Simulation summary

Q: What does HSE06 on r²SCAN geometries give for an H atom (of a hydroxyl; nearest O at 1.001 and 1.69 Å; its O has Zn at 2.03 Å (which has 4 O), Zn at 2.04 Å (4 O), In at 2.42 Å (6 O)) at interstitial H (charge -1; as a hydroxyl; nearest metals Zn at 2.4 Å, Zn at 2.4 Å, In at 2.6 Å, Zn at 2.7 Å and In at 2.9 Å) in non-crystalline In-Zn oxide of metal composition In:Zn = 1:5 (remark: such values missed their lab check, which had only other elements; a learned potential made the glass; it may ionize in a larger cell; metals trap two of the electrons, and in HSE06 such forms are almost never as stable as charge +1)?
A: The quadrupole coupling C_Q of ²H is 0.190 MHz and the field-gradient asymmetry η is 0.03.

Q: What does LAK on r²SCAN geometries give for InP (F-43m) with Pb on 3.12% of the In sites (6.1×10²⁰ cm⁻³) (periodic array of neutral dopants, at the undoped r2SCAN+rVV10 lattice, no spin-orbit coupling) (remark: not checked against measurements)?
A: The calculated band gap of the undoped host is 1.599 eV.

Q: What does HISS give for Mn replacing Ti in rutile titania (net spin 4 μB at charge +1 and 3 μB at charge 0) (remark: the same atoms are lower as another defect; depends on the cell's size; from an extrapolated curve; such barriers missed their lab check, and real ones can be far lower)?
A: The Marcus capture barrier (electron capture at charge +1) is 0.73 eV.

Q: What does DFT (r2SCAN) give for an O atom (bonded to 1 In and 2 Ga; 2.88 Å from the defect) at an O vacancy holding one H (charge +1; as H on metal; the missing O was bonded to 1 In and 2 Ga; nearest metals Ga at 1.8 Å, In at 2.3 Å, Zn at 2.8 Å, Zn at 2.8 Å and Zn at 3.1 Å) in amorphous 1:2:1 indium-gallium-zinc oxide (remark: not checked against measurements; a learned potential made the glass; without the cell's charged background, about 0.2 eV higher per unit of positive charge; with the core hole its sign may differ)?
A: The initial-state O 1s binding-energy shift (relative to its element's mean in the defect-free film) is -0.51 eV and the initial-state O 1s binding-energy shift (relative to the same atom without the defect) is -0.03 eV.

Q: What does RPBE ΔSCF on r²SCAN+rVV10 geometries give for a C atom (in C2H5N; bonded to 3 H and N) of the adsorbed product of the step NMe2* → MeN=CH2* + H* (earlier: NMe2 is adsorbed alone) on pristine Ir(111) (coverage 0.98 per nm²) (remark: its lab check passed, but had no case like this; the product may have lower forms)?
A: The core-level C 1s binding energy (from the Fermi level, calibrated to one measured line) is 284.96 eV.

Q: What does r²SCAN + a Boltzmann size-effect model give for orthorhombic Lu2Ni2In (Cmmm) ((001) top surface, current along [100], single crystal with fully diffuse surfaces, with the a axis shorter than b) (remark: not checked against measurements; its bulk resistivity comes from a calculation that missed its lab check)?
A: The square-wire resistivity at 295 K (5 nm wide) is 19.3 μΩ cm, the square-wire resistivity at 295 K (10 nm wide) is 14.6 μΩ cm and the square-wire resistivity at 295 K (20 nm wide) is 12.3 μΩ cm.

Task: estimate the r²SCAN+rVV10 result for the band of the scissor of SiH2 bonded to two O (mixed with the bend of OH bonded to Ga and In; one mode per cell) at the reacting site after the step O-SiH2(NEt2)* + H2O → O-SiH2(OH)* + HNEt2 (earlier: SiH2(NEt2)2 binds at O-H and loses NEt2 as HNEt2) on amorphous InGaZnO4 with 6.9 OH per nm² (1.2 nm² cell) (remark: such values missed their lab check in r2SCAN+rVV10; one small patch, and a learned potential made the glass; the product may have lower forms).
Answer: harmonic wavenumber 1031 cm-1 and harmonic wavenumber with D in place of H 753 cm-1

Task: estimate the DFT (r2SCAN) result for AlP (F-43m) with S on 3.12% of the P sites (7.6×10²⁰ cm⁻³) (periodic array of neutral dopants, at the undoped r2SCAN lattice, no spin-orbit coupling) (remark: not checked against measurements).
Answer: Fermi level above the conduction band edge (undoped host with as many electrons in rigid bands) 0.352 eV and density of states at the Fermi level (undoped host with as many electrons in rigid bands) 3.8e+21 per eV per cm³

Task: estimate the rev-vdW-DF2 result for RuO(OH)* + H* -> RuO* + H2O* on Al/Ru-terminated RuAl (110) (remark: this method puts whole depositions too far uphill).
Answer: reaction energy (each species adsorbed separately) 1.18 eV

Q: What does transition-state theory on r²SCAN+rVV10 give for a single W adatom on Mo(211) (remark: this method missed its lab check on barriers; the adatom is metastable, as it's lower once it enters or rearranges the surface; the slab's magnetism may be an artefact)?
A: The rate per path of hopping in the second easiest direction (25 °C) is 1.3e-34 s⁻¹, the rate per path of hopping in the second easiest direction (100 °C) is 2.3e-25 s⁻¹, the rate per path of hopping in the second easiest direction (250 °C) is 8.4e-15 s⁻¹ and the rate per path of hopping in the second easiest direction (400 °C) is 6e-09 s⁻¹.

Task: estimate the hybrid DFT (HSE06) result for Gd replacing Al in monoclinic Al7BN8 (Cm) (an ordered alloy, on the 4b site with 4 N neighbours at a mean 1.90 Å, with the pure elements as reservoirs) (remark: the guest's 4f shell is frozen; not checked against measurements).
Answer: formation energy with Fermi level in mid gap 1.90 eV, most stable charge with Fermi level in mid gap 0.00 e, formation energy with Fermi level at valence band top (charge +2) 0.30 eV, formation energy with Fermi level at valence band top (charge 0) 1.90 eV, formation energy with Fermi level at valence band top (charge -1) 6.13 eV and formation energy with Fermi level at valence band top (charge -2) 10.81 eV

Task: estimate the hybrid DFT (HSE06) result for Al on Hf's site next to W on Hf's site in monoclinic HfO2 (P21/c) (in its lowest form at each charge) (remark: not checked against measurements).
Answer: relaxation volume (charge 0) -9.7 Å³

Q: What does DFT (r2SCAN) give for an N dangling bond (backed by two Si) with added F near the interface of Si2N2O on Si(001) (4.6 Å into the amorphous Si2N2O from interface 1) (remark: one site in one model; the site was built around H, so may be tight; a lower structure may be missing; not checked against measurements)?
A: The binding energy (positive if bound) relative to a free F atom (Fermi level at the VBM of Si) is 2.16 eV, the binding energy (positive if bound) relative to a free F atom (Fermi level at mid-gap of Si) is 1.78 eV and the binding energy (positive if bound) relative to a free F atom (Fermi level at the CBM of Si) is 1.40 eV.

Task: estimate the r²SCAN+rVV10 result for SiMe4 adsorbed on bare GaN(10-10) (coverage 1.01 per nm², intact).
Answer: deformation energy of the surface 0.03 eV, deformation energy of the adsorbate 0.09 eV, interaction energy of the deformed adsorbate and surface -0.90 eV and nonlocal dispersion term of the adsorption energy -0.38 eV

Q: What does optB88-vdW//rev-vdW-DF2 give for the decomposition of chemisorbed or physisorbed CH4 to surface-bound CH3 and H on Si/Ti-terminated Ti5Si3(0001) (remark: not checked against measurements; the program warned about an electronic state)?
A: The reaction energy (each species adsorbed separately) is -1.79 eV.

Q: What does PBE0-D3(BJ)/SMD//B3LYP-D4 give for Ge–Ge oxidation by H2SO5(aq) in the GeH(GeH3)(OH)-GeH3 cluster model of Ge (3 further explicit waters, etchant at 1 mol/L, its parts already together, an alternative to the lowest path found, one-step oxidation) (remark: this method missed its lab check; ωB97M-V's barriers for Ge and SiGe are far above those from measured etch rates)?
A: The Gibbs energy barrier at 25 °C (largest rise from the reactants or any minimum reached first) is 89.9 kJ/mol.